At the r²SCAN+rVV10 level, the reaction Ga-O + H2 → Ga-H + H-O of one molecule with one Ga-O bond in amorphous-phase Ga2O3 (in the activated complex formed at one typical 1.87 Å bond, where the attacked Ga has 4 O ligands and the departing O binds 3 Ga at 111° and 121° to that bond) (remark: a learned potential made the glass; other bonds change too; reducing the cations instead may be far more favourable) shows a distance from the attacked Ga to the leaving O of 3.10 Å, a distance from the attacked Ga to the molecule's attacking H of 1.72 Å, a distance from the molecule's attacking H to the transferred H of 0.87 Å and a distance from the leaving O to the transferred H of 1.35 Å.